Calculated properties

* InGa$_2$Al$_3$N$_6$ (space group Cm), In$_{Ga}^{0}$ (site 2 of 2), 36-atom cell, from the pure elements: MACE-MPA-0 (machine-learned potential) energy of formation 1.30 eV